We ran r²SCAN on a self-trapped electron in LuYO$_2$(O$_2$) (#8) and found that its self-trapping energy E$_{ST}$ is 2.76 eV, its level position below the CBM is 4.32 eV and its strain energy of the distorted lattice is 1.56 eV.